First-principles data

compound & case & theory & remark & result \\
\hline
slab model of the antipolar orthorhombic Pbca Hf$_{0.5}$Zr$_{0.5}$O$_{2}$ (010) surface (free-standing, 6 cation layers) & bare slab biaxially strained by -1.5%, Hf and Zr on alternating cation planes, indices based on a 10.0 × 5.2 × 5.1 Å unit cell & one-shot HSE06 on r2SCAN+rVV10 orbitals and geometries & this method missed its lab check; the k-mesh can miss a band edge & bulk-based ionization potential (IP) of the surface with higher E$_{vac}$ 9.22 eV; ionisation energy from the bulk band edge (face with the lower vacuum level) 9.02 eV \\
freestanding (100)-oriented HfO$_{2}$ thin film 6 cation layers thick, cut from the ferroelectric orthorhombic Pca2_1 phase & polar c axis, 2 O adsorbed as peroxide per 25 Å² cell on each surface & one-shot HSE06 on r2SCAN+rVV10 orbitals and geometries & not checked against measurements; the k-mesh can miss a band edge & IP (average of both sides) 8.87 eV; electron affinity χ (two-surface average) 3.66 eV; calculated band gap E$_{g}$ (counting any surface states) 5.21 eV \\
slab model of the antipolar orthorhombic Pbca ZrO$_{2}$ (100) surface (free-standing, 4 cation layers) & Miller indices referred to a 10.1 × 5.3 × 5.1 Å cell, clean surface & r2SCAN+rVV10 & the same calculation in HSE06 missed its lab check; the k-mesh can miss a band edge & ionization energy (IE) from the bulk VBM to the mean vacuum level of the two faces 7.75 eV \\
slab model of the tetragonal HfO$_{2}$ (101) surface (P42/nmc, free-standing, 6 cation layers) & Miller indices referred to a 3.6 × 3.6 × 5.2 Å cell, clean surfaces, 2 Nd substituting for Hf and 1 O vacancy per 45 Å² cell, dopants in the central layers & r2SCAN+rVV10 & not checked against measurements; includes the doped film's leaving its phase; the k-mesh can miss a band edge; 4f levels left out & surface ionization potential on the side where the vacuum level lies higher 6.89 eV; depth of the valence band maximum below the lower of the two surface vacuum levels 6.43 eV; depth of the conduction band minimum below the higher of the two surface vacuum levels 2.59 eV; electron affinity relative to the lower of the film's two vacuum levels 2.13 eV; calculated band gap E$_{g}$ (counting any surface states) 4.30 eV \\
free-standing brookite TiO$_{2}$(100) slab with 6 cation layers & indexed with a = 9.2 Å, b = 5.4 Å, c = 5.1 Å, coverage of 3 HF per 28 Å² on each surface & HSE06 on r2SCAN+rVV10 geometries & this method missed its lab check; some molecules are loosely bound and turn easily; sensitive to the arrangement of H; the k-mesh can miss a band edge & ionization energy (IE) from the bulk VBM to the mean vacuum level of the two faces 8.84 eV \\
free-standing (110) film of 11 cation layers cut from zinc blende (F-43m) ZnO & Miller indices referred to a 4.5 × 4.5 × 4.5 Å cell, clean surface & r2SCAN+rVV10 & not checked against measurements; the k-mesh can miss a band edge & IP (average of both sides) 6.12 eV; electron affinity χ (two-surface average) 4.86 eV; calculated band gap E$_{g}$ (counting any surface states) 1.27 eV \\